Simulation summary

Formula	Space group	Case	Functional	Result
InAlAsSb	Pmm2	-	r²SCAN	maximum distance from As to its first-shell neighbors 2.659 Å
ordered ScP0.25As0.75	Cmmm	under uniaxial strain of +1.5% in the [010] direction	r²SCAN	maximum distance from As to its first-shell neighbors 2.788 Å; mean lateral strain ε_lat -0.219 %
B4N2AsP	Pm	at 1.5 GPa	r²SCAN	maximum distance from As to its first-shell neighbors 2.026 Å; relative volume change -0.698 %
ordered BeSnP1.5As0.5	C2	+1.2% equibiaxial strain in (001)	r²SCAN	maximum distance from As to its first-shell neighbors 2.286 Å; lattice strain perpendicular to the (001) planes -0.741 %
Ga2Al3As3Sb2	Imm2	+3% biaxial strain in the (001) plane	HSE	maximum distance from As to its first-shell neighbors 2.530 Å; lattice strain perpendicular to the (001) planes -2.820 %
Na2AsPS4	P1	-	r²SCAN	maximum distance from As to its first-shell neighbors 2.356 Å
IrAsTe	Pmn21	-1% equibiaxial strain in (100)	r²SCAN	maximum distance from As to its first-shell neighbors 2.651 Å; lattice strain perpendicular to the (100) planes 0.689 %
GaAl5P5As	Cm	-1% biaxial strain in the (001) plane	r²SCAN	maximum distance from As to its first-shell neighbors 2.432 Å; lattice strain perpendicular to the (001) planes 0.586 %
Ga2TaAsO8	Cmmm	-3.6% equibiaxial strain in (010)	r²SCAN	maximum distance from As to its first-shell neighbors 1.842 Å; lattice strain perpendicular to the (010) planes 2.462 %
Al3PAsSb	Cm	pressurized to 1.5 GPa	r²SCAN	maximum distance from As to its first-shell neighbors 2.459 Å; relative volume change -1.968 %
Ga4PAsSb2	Pmm2	+1.5% uniaxial strain along [010]	HSE	maximum distance from As to its first-shell neighbors 2.535 Å; mean lateral strain ε_lat -0.325 %
NbAs2	C2/m	+0.5% equibiaxial strain in (001)	r²SCAN	maximum distance from As to its first-shell neighbors 3.078 Å; lattice strain perpendicular to the (001) planes -0.277 %
ordered Ga0.25Al0.75P0.25As0.75	Amm2	+3% equibiaxial strain in (001)	r²SCAN	maximum distance from As to its first-shell neighbors 2.491 Å; lattice strain perpendicular to the (001) planes -2.878 %
InGa3NAs3	Pm	+3% equibiaxial strain in (010)	r²SCAN	maximum distance from As to its first-shell neighbors 2.731 Å; lattice strain perpendicular to the (010) planes -1.619 %
In5GaAs2Sb4	C2	+3% equibiaxial strain in (001)	r²SCAN	maximum distance from As to its first-shell neighbors 2.733 Å; lattice strain perpendicular to the (001) planes -2.436 %
ordered MgAs0.5P3.5	P1	-2% equibiaxial strain in (001)	HSE	maximum distance from As to its first-shell neighbors 2.287 Å; lattice strain perpendicular to the (001) planes 1.172 %